the reaction cyclo[CCCH2CH2CCHCH2CH]* + O* → cyclo[CCCH2CH2CCCH2CH]* + OH* on Rh(211) was studied in optB88-vdW//rev-vdW-DF2 (remark: not checked against measurements), where its ΔE_rxn (species adsorbed separately) equals -0.70 eV.
Within rev-vdW-DF2, Mg in place of one Mo atom 3.0 Å below the Mo(100) surface (remark: this method missed its lab check on pure metals) is found to have a substitution energy E_sub (Mg on the Mo site, elemental solid reference states) of 0.67 eV.
CH2CC adsorbed at the Si-terminated (011) face of MnP-structured RhSi, with axes b < a < c was studied in optB88-vdW//rev-vdW-DF2 (remark: the same calculation in rev-vdW-DF2 missed its lab check), where its ΔE_f [CH4(g)/H2(g) reference] equals 4.73 eV.
Within HSE06 (partly with r2SCAN force constants) + T-matrix and Boltzmann transport, a Co atom occupying a Ga lattice site in wurtzite GaN (orientation-averaged, defect charge -1, spin moment 3 μ_B, neglecting scattering by free electrons and holes) (remark: the same calculation in r2SCAN missed its lab check on dopants that give free carriers; the defect's scattering is probably a little low; leaves out scattering by the defect's spin or reorientation) is found to have a lattice thermal conductivity at room temperature for a defect concentration of 1 × 10¹⁷ cm⁻³ of 239 W m⁻¹ K⁻¹, a lattice thermal conductivity at room temperature for a defect concentration of 1 × 10¹⁸ cm⁻³ of 238 W m⁻¹ K⁻¹, a lattice thermal conductivity κ_l (300 K, 1e19 defects/cm³) of 233 W m⁻¹ K⁻¹, a lattice thermal conductivity at room temperature for a defect concentration of 1 × 10²⁰ cm⁻³ of 197 W m⁻¹ K⁻¹ and a lattice thermal conductivity at room temperature for a defect concentration of 1 × 10²¹ cm⁻³ of 105 W m⁻¹ K⁻¹.
Within B2GP-PLYP-D3(BJ)//ωB97X-D3(BJ), gaseous ZrCp(OH) (name: (cyclopentadienyl)(hydroxo)zirconium) (remark: not checked against measurements) is found to have a first vertical ionization energy of 5.81 eV, an adiabatic ionisation energy of 5.79 eV and a vertical electron affinity EA_v of 0.14 eV.
Within harmonic transition-state theory on rev-vdW-DF2, the SiFCH3* ⟶ CH3* + SiF* dissociation on the mixed Ru/Si-terminated (110) facet of RuSi (CsCl type) (remark: this method missed its lab check on barriers) is found to have a log10 k_fwd (s⁻¹) at 200 °C of 0.4, a log10 k_fwd (s⁻¹) at 300 °C of 2.5, a log10 k_fwd (s⁻¹) at 400 °C of 4.0 and a log10 of the backward rate constant in site⁻¹ s⁻¹ at 300 °C and unit coverages of 8.5.
Within scalar-relativistic MP2, the isolated neutral Ru–Ru diatomic system (lowest state found, impact parameter b = 0, vs. E_cm) (remark: not checked against measurements; less sure, as one determinant describes the pair poorly; far from CCSD(T), as second order isn't enough) is found to have an apsis of the collision at 10 eV of 1.451 angstrom and an apsis of the collision at 30 eV of 1.318 angstrom.
The reaction [C4H9O3P]H* + MoO2Cl2 → [C4H9O3P]MoO2Cl* + HCl at a full inhibitor layer of butylphosphonic acid (bound by BuPO3H2 + H* → PC4H10O3* + H2; 5.1 per nm²) on Si(100)-(2×1), with one H on each dimer atom (1.18 nm² cell, gas at 10 Pa) was studied in transition-state theory on r2SCAN+rVV10 (remark: not checked against measurements; from a constrained structure, not a true saddle; the products lie above the transition state; with estimated vibrations), where its activation energy for reaction out of the adsorbed state from the Arrhenius equation at 400 °C equals 1.37 eV, its log10 A (s⁻¹), reaction from the adsorbed state, 400 °C equals 12.3, its log10(k/s⁻¹) from the adsorbed state at 400 °C equals 2.1 and its log10 γ (γ = reaction probability per collision) at 400 °C equals -14.0.